Simulation summary

According to MACE-MPA-0 (machine-learned potential), the point defect In<sub>V</sub> in VS (space group #187) (1 in 18) has a ΔE<sub>sub</sub> of 2.92 eV. According to PBEsol, the point defect P<sub>Ge</sub> (site 3 of 6) in SnSi<sub>3</sub>CGe<sub>3</sub> (space group #6) (1 in 12) has a ΔE<sub>sub</sub> of -0.14 eV. According to BEEF-vdW, the point defect Cl<sub>Se</sub> (site 2 of 3) in Y<sub>6</sub>AsSe<sub>5</sub> (space group #12) (1 in 15) (remark: doubtful: it includes the strain energy of another functional's geometry) has a ΔE<sub>sub</sub> of 1.10 eV. According to r2SCAN, the point defect Li<sub>W</sub> in hP12-WB<sub>2</sub> (1 in 16) has a ΔE<sub>sub</sub> of 0.37 eV. At the PBEsol level, the point defect Ge<sub>Ga</sub> (site 2 of 3) in Ca<sub>2</sub>Au<sub>3</sub>Ga<sub>4</sub>Al (space group #21) (1 in 12) shows a ΔE<sub>sub</sub> of 0.27 eV. At the BEEF-vdW level, the point defect S<sub>B</sub> in Cr<sub>2</sub>B (space group #140) (1 in 8) (remark: doubtful: it includes the strain energy of another functional's geometry) shows a ΔE<sub>sub</sub> of 1.25 eV. According to PBEsol, Al substituting for Co (5-fold site) in YCo2Ge2 (space group Cmme) (1 in 12) has a ΔE<sub>sub</sub> of 0.72 eV. At the PET-OMAD-S (machine-learned potential) level, the point defect Cl<sub>As</sub> in chalcopyrite CdSiAs<sub>2</sub> (space group #122) (1 in 16) shows a ΔE<sub>sub</sub> of 0.32 eV. According to TM, the point defect Se<sub>O</sub> in Ba<sub>2</sub>LaTaO<sub>6</sub> (space group #148) (1 in 18) (remark: doubtful: it includes the strain energy of another functional's geometry) has a ΔE<sub>sub</sub> of 3.49 eV. At the PBEsol level, the point defect Bi<sub>Te</sub> in ordered ZnSe<sub>0.75</sub>Te<sub>0.25</sub> (space group #38) (1 in 4) shows a ΔE<sub>sub</sub> of 1.98 eV. According to HSE06, Ti substituting for Sc in ScOF (space group Fddd) (1 in 8) (remark: doubtful: it includes the strain energy of another functional's geometry) has a ΔE<sub>sub</sub> of 1.89 eV. According to PBEsol, Cu substituting for Sn in NiAs-type PtSn (space group P63/mmc) (1 in 16) has a ΔE<sub>sub</sub> of 1.59 eV.